reaction RhCp(CO)2* → Rh(cyclo[CCHCHCHCH])(CO)2* + H* on Rh(111) precovered with 1.9 (Cp) per nm², supercell area of 1.57 nm² / harmonic transition-state theory on optB88-vdW//rev-vdW-DF2 (remark: the same calculation in rev-vdW-DF2 missed its lab check on clean surfaces' barriers; may be too fast, as any rise to the separated fragments isn't counted) / log₁₀ of the forward rate constant k$_f$ (s⁻¹) at 200 °C: 5.4 / log₁₀ of the forward rate constant k$_f$ (s⁻¹) at 300 °C: 6.7 / log₁₀ of the forward rate constant k$_f$ (s⁻¹) at 400 °C: 7.6 / log10 of the reactive uptake coefficient at 300 °C, excluding site blocking by the layer: 0.0
amorphous InGaZnO4, O atom (bonded to 2 Ga and 2 Zn; 3.32 Å from the defect) at interstitial H (charge +1; as a hydroxyl; nearest metals Ga at 2.4 Å, In at 2.6 Å, Ga at 2.8 Å, Ga at 2.9 Å and Zn at 3.0 Å) / LAK on r2SCAN geometries (remark: such values missed their lab check; a learned potential made the glass; includes a lasting rearrangement of the glass) / ¹⁷O C_Q: 3.39 MHz
CTa (Fm-3m), Al dopant on a Ta site, chemical potentials bounded by the elemental phases or spontaneous vacancy formation, competing compounds not considered / RPBE on r2SCAN geometries (remark: not checked against measurements) / solution energy of Al under Ta-rich conditions, relative to bulk Al: 0.69 eV / solution energy of Al under C-rich conditions, relative to bulk Al: 0.28 eV
AlMe2Cl adsorbed on α-cristobalite SiO2(101) with 4.9 F per nm², 0.61 intact molecules per nm² / RPA@PBEsol//r2SCAN+rVV10 (remark: not checked against measurements; counts from the monomer, though the vapour can be largely dimers) / ΔE$_{ads}$ (negative means binding): -0.44 eV
gas-phase dissociative ionization e⁻ + Ni(OMe) → Ni⁺ + OCH3 + 2 e⁻ / ωB97M-V//ωB97X-D3(BJ) (remark: not checked against measurements; the double hybrid and the other functionals disagree) / E$_{th}$ (thermochemical, 0 K): 10.28 eV
intermediate in the aqueous cleavage of the Si-N bond of Si(NH2)3-NH2 (a cluster model of silicon nitride) by acetic acid, 3 further explicit waters, etchant at 1 mol/L, associative path; at this point: adduct / ωB97M-V/SMD//B3LYP-D4 / Wiberg bond index of the Si–N bond to the leaving group: 0.42 / intrinsic atomic orbital partial charge on the central silicon atom: 1.71 e / q$_{IAO}$(leaving N): -0.78 e / Wiberg bond index of the newly formed Si–O bond: 0.46
tetragonal perovskite BaO$_3$Ti, Sb dopant on a Ti site / r2SCAN (remark: the perfect host is probably unstable at 0 K) / shortest Sb–O bond length, q = +1: 1.97 Å / Sb off-site displacement, q = +1: 0.12 Å
gas-phase dissociation SnF4(NH3)⁺ (in loosely held pieces) → SnF4⁺ + NH3 / ωB97M-V//ωB97X-D3(BJ) (remark: not checked against measurements) / energy change on dissociation at 0 K: 4.46 eV
a-Al$_2$O$_3$ with OH coverage of 7.2 nm⁻², Cl atom (in CH3Cl2Si; bonded to Si; one of 2 alike) of reacted SiMeCl3 (split into CH3Cl2Si (on O) and Cl (with no bond to the surface)), surface coverage 0.90 nm⁻² / HSE06 ΔSCF on r2SCAN+rVV10 geometries (remark: not checked against measurements; one small patch, and a learned potential made the glass; the surface is metastable, as it has a lower form; other products may be lower) / core-level Cl 2p3/2 binding-energy shift (relative to Cl bonded to Si in gaseous SiMeCl3): -1.22 eV
gas-phase dissociative ionization e⁻ + RuMeCl → RuMe + Cl⁺ + 2 e⁻ / PBE0-D3(BJ)//ωB97X-D3(BJ) (remark: not checked against measurements; a ground state's spin is unsure) / E$_{th}$ (thermochemical, 0 K): 16.67 eV
hexagonal La$_2$O$_3$, pair made of an O vacancy and an O vacancy, charge -2, spin 1, on the O site with 6 La at a mean 2.73 Å and the O site with 4 La at a mean 2.39 Å, about Cs symmetry, nucleus: La with 7 O at 2.35 to 2.80 Å, 5.36 Å from the atom with the most spin, mean of 2 alike / DD-PBE0 on HSE06 geometries / site spin magnetisation (Voronoi-cell integration): 0.025 electrons
HfO$_4$Zr (P-1), Bi dopant on a Zr site, atomically ordered alloy / G0W0@r2SCAN + r2SCAN relaxation energies (remark: spin-orbit coupling matters here, and is left out; the host's gap may be too narrow; not converged with the cell's size; not checked against measurements) / (+/−) transition level above the valence band: 1.92 eV
rock-salt ZrN (Fm-3m), vacancy of N / PBEsol (remark: not checked against measurements) / defect relaxation volume: 0.3 Å^3 / biaxial strain coefficient of the formation energy, (001) plane, tensile strain positive: -7 meV/% / ∂E$_{form}$/∂ε for [100] uniaxial loading with free lateral relaxation, tensile strain positive: -3 meV/%
dissociative electron attachment to gas-phase TiOBr yielding Br⁻ and TiO / B2GP-PLYP-D3(BJ)//ωB97X-D3(BJ) (remark: not checked against measurements) / E$_{th}$ (thermochemical, 0 K): 0.77 eV
free-standing α-Ga$_2$O$_3$(10-10) slab (corundum, R-3c) with 7 cation layers, Miller indices referred to a 5.0 × 5.0 × 13.4 Å cell, clean surface / r2SCAN on r2SCAN+rVV10 geometries (remark: not checked against measurements) / specific surface energy (mean of both faces): 1.7 J m⁻² / energy relative to the bulk β (C2/m) phase: 550.5 meV per cation / energy of the crystal that it was cut from relative to the bulk β (C2/m) phase: 28.6 meV per cation / absolute electrostatic potential energy difference between the vacuum regions on either side of the slab: 0.00 eV
amorphous 3:1:1 indium-gallium-zinc oxide, O atom (bonded to 3 In and 1 Ga; 3.31 Å from the defect) at interstitial H (charge +1; as a hydroxyl; nearest metals Ga at 2.6 Å, In at 2.6 Å, In at 2.6 Å, In at 3.0 Å and Zn at 3.2 Å) / r2SCAN (remark: such values missed their lab check; a learned potential made the glass) / ¹⁷O C_Q: 2.30 MHz / asymmetry parameter of the nuclear quadrupole interaction: 0.55
heavily doped InAs (F-43m) with 3.7% substitution of In by Zn ([Zn] = 6.6×10²⁰ cm⁻³), neutral dopants in a periodic supercell, lattice constants fixed at the undoped r2SCAN+rVV10 values, without SOC / r2SCAN (remark: not checked against measurements) / E$_V$ − E$_F$ (undoped host with the same number of holes in jellium): 0.203 eV
Cl at the Σ3 (111)[1-10] symmetric tilt grain boundary in bcc Mo, one solute atom per 0.69 nm² / RPBE (remark: the same calculation in r2SCAN missed its lab check) / segregation energy at the most stable site, relative to a substitutional site in bulk Mo (negative = favorable segregation): -1.62 eV
gaseous AlClI, name: chloroiodoaluminium / CCSD(T)//ωB97X-D3(BJ) (remark: not checked against measurements) / first vertical ionization energy: 8.27 eV / electron affinity at the fixed neutral geometry: 1.94 eV / EA_ad: 2.53 eV / anion VDE: 2.97 eV
wurtzite GaN (P6$_3$mc), Ge dopant on a N site, q = +2, S = 3/2, approximately C_3v symmetry / PBEsol on HSE06 geometries / total gallium spin population: 0.62 electrons / total germanium spin population: 1.13 electrons / total nitrogen spin population: 1.25 electrons
IrCl₂Br⁻ formation by electron attachment to gas-phase IrCl₃Br with loss of a neutral chlorine atom / r2SCAN-D4//ωB97X-D3(BJ) (remark: not checked against measurements; a ground state's spin is unsure) / E$_{th}$ (thermochemical, 0 K): -0.50 eV
AsGa (F-43m), Zn on Ga's site at the Ga core of the 90° Shockley partial, Burgers vector 1/6⟨112⟩, line along ⟨110⟩, glide plane (111), core structure: glide set, with the double-period reconstruction, one defect per 16.0 Å of line / r2SCAN (remark: not checked against measurements; includes the potential of a charged line, which depends on the cell) / Fermi level above the bulk VBM at which the defect at the core changes between charge states +1 and -1: 0.58 eV
PdSi (Pnma), antisite Pd on the Si sublattice / PBEsol + dilute-defect thermodynamics with r2SCAN vibrations (remark: not checked against measurements) / log10 of the equilibrium defect concentration per lattice site at 400 °C in the stoichiometric crystal: -11.4 / log10 of the equilibrium defect concentration per lattice site at 400 °C with 0.2 at.% excess Pd: -2.8 / log10 of the equilibrium defect concentration per lattice site at 400 °C with 0.2 at.% excess Si: -19.7
a-Si$_3$N$_4$ with 4.3 NH$_2$ sites and 4.3 NH sites per nm² of surface, Cl atom (bonded to Cl, and to N of the surface) of intact adsorbed Cl2, surface coverage 0.86 nm⁻² / r2SCAN ΔSCF on r2SCAN+rVV10 geometries (remark: its lab check passed, but had no case like this; one small patch, and a learned potential made the glass; the surface is metastable, as it has a lower form; less sure, as electrons probably drifted into a level that the hole pulls down) / Cl 2p3/2 core-level binding energy (CLBE, from the surface's pre-adsorption vacuum level, aligned to one measured peak): 203.67 eV
amorphous 5:1:3 indium-gallium-zinc oxide, In atom (bonded to 5 O; 3.14 Å from the defect) at interstitial H (charge -1; as a hydroxyl; nearest metals Zn at 2.6 Å, In at 2.8 Å, In at 2.9 Å, In at 3.1 Å and In at 3.1 Å) / LAK on r2SCAN geometries (remark: such values missed their lab check, which had only other elements; a learned potential made the glass; metals trap two of the electrons, and in HSE06 such forms are almost never as stable as charge +1; includes a lasting rearrangement of the glass) / ¹¹⁵In nuclear quadrupole coupling constant (C_Q): -183 MHz
entrance-channel complex of the gas-phase MoOCl$_3$ + BH$_3$ → MoH(BH$_2$O)Cl$_3$ addition, calculated as a doublet / ωB97X-D3(BJ) / entropy with respect to the infinitely separated reactants (298 K, 1 bar): -155.4 J/(mol K) / Mo···B separation in the additional bonding contact between the reactants: 2.56 Å / Mayer bond index of the additional Mo–B bond joining the two reactants: 0.26 / Cl···B separation in the additional bonding contact between the reactants: 1.93 Å / Mayer bond index of the additional Cl–B bond joining the two reactants: 0.74 / Σq_Hirshfeld (atoms of reactant 1): 0.15 e
Si(100)-(2×1), with one H on each dimer atom, Cl atom (bonded to Si of the surface) of reacted GeCl4 (split into Cl3Ge (on Si) and Cl (on Si)), coverage 0.85 per nm² / PBEsol ΔSCF on r2SCAN+rVV10 geometries (remark: not checked against measurements; other products may be lower) / ΔE$_B$(Cl 2p3/2) relative to Ge-bonded Cl in GeCl$_4$ gas: -2.69 eV
neutral Se atom interacting with a neutral La atom in vacuum, lowest state found, E(AB) − E(A) − E(B) / scalar-relativistic r2SCAN (remark: not checked against measurements; r2SCAN's free La atom has a configuration that isn't the lowest in CCSD(T)) / E$_{int}$ at R = 1.8 Å: 5.173 eV / E$_{int}$ at R = 2 Å: -1.407 eV / E$_{int}$ at R = 2.2 Å: -4.321 eV
gallium zinc oxide (amorphous, 1 Ga per 5 Zn), O atom (neighbours Zn at 1.87 Å (which has 2 O), Zn at 2.01 Å (4 O), Zn at 2.05 Å (4 O), Zn at 2.12 Å (4 O); 3.01 Å from the defect) at an O vacancy (charge +1; the missing O was bonded to 4 Zn; nearest metals Zn at 1.7 Å, Zn at 1.9 Å, Zn at 2.1 Å, Zn at 2.5 Å and Zn at 3.4 Å) / LAK on r2SCAN geometries (remark: a learned potential made the glass; this form is never the stable one in HSE06) / s-orbital spin population in the atom's PAW sphere: 0.002 electrons / p spin population ρ$_p$ inside the atom's PAW sphere: 0.050 electrons
bare TiN(100), reaction PhSH → SPh* + H* (by S-H scission, on the surface's metal atoms; PhSH = benzenethiol), 1.16 nm² cell / r2SCAN+rVV10 (remark: a structure isn't fully relaxed) / d$_{TS}$(S–H) of the bond cleaved in the reaction: 1.70 Å / lower bound on the imaginary frequency along the reaction coordinate at the transition state: 980 cm⁻¹ / zero-point energy correction to the transition-state energy relative to the separated reactants: -0.12 eV
interstitial hydrogen near the SiO$_2$-on-Si$_{0.75}$Ge$_{0.25}$(001) interface, Si$_{0.75}$Ge$_{0.25}$ strained to Si, 1.9 Å inside a-SiO$_2$ from interface 2, coordinated by 1 O (q = +1) or 1 Si (q = -1) / r2SCAN (remark: one site in one model; a lower state of another sort isn't counted; the H stays a proton, with its electrons on the stack's own atoms; its depth differs with its charge; the same calculation in HSE06 missed its lab check) / effective electron correlation energy, U_eff, of the defect in charge state 0: -0.37 eV
P42/nmc tetragonal ZrO$_2$ containing 6.25% barium and 6.25% molybdenum on the metal sites, no applied stress, one SQS realization with cell contents Zr$_{28}$Ba$_2$Mo$_2$O$_{64}$ / r2SCAN+rVV10 (remark: the tetragonal cell is distorted, and is tetragonal only on average) / average transverse effective charge Z*$_T$ of Ba: 2.87 e / average transverse effective charge Z*$_T$ of Zr: 5.45 e / average transverse effective charge Z*$_T$ of Mo: 5.86 e / average transverse effective charge Z*$_T$ of O: -2.66 e